Crystal	Space group	System	Theory	Remark	Result
InAl2As2Bi	P3m1	constrained to the InAl2As2Sb lattice	GW (G0W0 from HSE06)	-	calculated Eg^dir 0.792 eV
ordered Ge0.5SiSn0.5C	P3m1	-	r2SCAN+D3(BJ)	-	mean atomic volume 15 Å³ per atom
ordered In0.5Al0.25Ga0.25S	Cm	-	r²SCAN	-	mean atomic volume 24 Å³ per atom
GeSiC	P3m1	P = 12 GPa	r²SCAN	-	lowest optical phonon frequency at Γ (imaginary shown as negative) 83.70 cm-1
SnSeTe	P3m1	-	rVV10+SOC	-	calculated energy band gap 0.0 eV
intermetallic Nb11Os	Immm	-	SevenNet-0 (machine-learned potential)	-	GH 12.83 GPa; polycrystalline Young's modulus (Hill) 37.63 GPa; Voigt-Reuss-Hill Poisson ratio ν_VRH 0.467; polycrystalline longitudinal sound velocity 4.698 km s⁻¹; polycrystalline transverse sound velocity 1.169 km s⁻¹; Debye temperature from elastic constants 152.0 K
Si3Ge7	R3m	-1% biaxial strain in the (0001) plane	PET-OMat-S (machine-learned potential)	-	mean atomic volume 22 Å³ per atom
C2BiO3	C2/m	-	OFR2	doubtful: it includes the strain energy of another functional's geometry	E_f -0.8 eV atom⁻¹
intermetallic Pd3Au2Sn	P2/m	-	r²SCAN	-	mean atomic volume 17 Å³ per atom
intermetallic Zr2CoAl8	P4/mmm	-	HSE	-	D(E) averaged from about 0.4 eV below to about 0.4 eV above EF 0.289 states/eV per atom
L12 Ni3In	-	+1% uniaxial strain parallel to [110]	MACE-MPA-0 (machine-learned potential)	-	mean atomic volume 13 Å³ per atom
Pb2SiC3	P3m1	-	DFT-LDA	-	highest Gamma-point phonon wavenumber of the calculated cell 926.5 cm-1
intermetallic CoZn	Pm-3m	-	HSE	doubtful	C11 -46.40 GPa; C12 150.9 GPa; C44 -152.4 GPa; largest single-site spin moment (m_max) 1.931 Bohr magnetons
SbNS2F6	C2/m	P = 3 GPa	PBEsol+D3(BJ)	without LO-TO splitting	maximum zone-center phonon frequency (no LO-TO splitting) 1542 cm-1
Li4PoTe	P4/mmm	-	GGA-PBEsol	-	mean atomic volume 23 Å³ per atom
Cu3TaS2Te2	Cmm2	P = 6 GPa	CHGNet 0.3.0 (machine-learned potential)	doubtful: it relaxed to a cell whose proportions differ from the given one's by over 8%	mean atomic volume 20 Å³ per atom
HfSi2GeS8	Cmm2	-	DFT-LDA	-	E_f -0.6 eV atom⁻¹
B2NP	Pmn21	P = 9 GPa	HSE	-	calculated energy band gap 1.1 eV
LiSbTe2	R-3m	-	r2SCANh	-	calculated Eg^dir 1.394 eV
intermetallic AgSn2	Fm-3m	(111) biaxial strain, ε = -1.6%	GGA-PBEsol	doubtful	average Fermi velocity 10.48 10⁵ m/s; E(ε) − E(0) -0.299 meV/atom
ordered AuAlSe1.5S0.5	P1	-	PBEsol+D3	-	hole eff. mass (directional harmonic avg.) 0.484 m_e
Mo3PdSe8 (molybdenum palladium selenide)	R-3	-	MACE-MPA-0 (machine-learned potential)	-	lowest optical phonon frequency at Γ (imaginary shown as negative) 40.83 cm-1
In2AlGa3P4Sb2	Cm	-	GGA-PBEsol	-	calculated Vickers hardness (empirical relation) 4.960 GPa; polycrystalline longitudinal sound velocity 4.758 km s⁻¹; polycrystalline transverse sound velocity 2.650 km s⁻¹; Debye temperature from elastic constants 301.9 K
Ca6S5 (calcium sulfide)	C2/m	-	DFT-LDA	doubtful: the gap is so narrow that the bands may be crossed or inverted	calculated Eg^dir 0.171 eV